Calculated properties

According to r2SCAN+rVV10, a shorted capacitor of tetragonal (P4mm) PbTiO3 (001) between SrO-ended SrRuO3(001) electrodes (17 cation planes thick, ending in TiO2, at -1% biaxial strain, cubic perovskite SrRuO3 strained to fit the film, abrupt single-domain model, at the interface that the polarization points away from) (remark: not checked against measurements) has a Ti(film)–O(electrode) contacts per unit interface area of 6.8 per nm², a closest Ti(film)···O(electrode) contact of 2.19 Å, a mean separation of film Ti and electrode O atoms in contact across the interface of 2.19 Å, an O(film)–Sr(electrode) contacts per unit interface area of 27.1 per nm², a closest O(film)···Sr(electrode) contact of 2.60 Å and a mean separation of film O and electrode Sr atoms in contact across the interface of 2.60 Å.
At the r2SCAN+rVV10 level, a shorted capacitor of tetragonal (P4mm) PbTiO3 (001) between SrO-ended SrIrO3(001) electrodes (17 cation planes thick, ending in TiO2, cubic perovskite SrIrO3 strained to fit the film, abrupt single-domain model, at the interface that the polarization points toward) (remark: not checked against measurements) shows a Ti(film)–O(electrode) contacts per unit interface area of 6.6 per nm², a closest Ti(film)···O(electrode) contact of 1.81 Å, a mean separation of film Ti and electrode O atoms in contact across the interface of 1.81 Å, an O(film)–Sr(electrode) contacts per unit interface area of 26.6 per nm², a closest O(film)···Sr(electrode) contact of 2.92 Å and a mean separation of film O and electrode Sr atoms in contact across the interface of 2.92 Å.
According to r2SCAN+rVV10, a P4mm BaTiO3(001) ferroelectric capacitor with SrO-terminated SrRuO3(001) top and bottom electrodes in short circuit (13 cation planes thick, ending in TiO2, cubic perovskite SrRuO3 strained to fit the film, abrupt single-domain model, at the interface that the polarization points toward) (remark: not checked against measurements) has a Ti(film)–O(electrode) contacts per unit interface area of 6.4 per nm², a closest Ti(film)···O(electrode) contact of 1.86 Å, a mean separation of film Ti and electrode O atoms in contact across the interface of 1.86 Å, an O(film)–Sr(electrode) contacts per unit interface area of 25.4 per nm², a closest O(film)···Sr(electrode) contact of 2.78 Å and a mean separation of film O and electrode Sr atoms in contact across the interface of 2.78 Å.